Simulation summary

Task: estimate the r2SCAN+rVV10 with HSE06 band edges result for TiO2 (101) [I4_1/amd] deposited on cubic ZnS (110).
Answer: valence band step from ZnS to TiO2 -2.12 eV and conduction band step from ZnS to TiO2 -1.93 eV

Q: What does r2SCAN+rVV10 with HSE06 band edges give for Sr2Nb2O7 (010) deposited on Si (110), coincidence cell 2?
A: The valence band step from Si to Sr2Nb2O7 is -3.35 eV and the conduction band step from Si to Sr2Nb2O7 is -0.410 eV.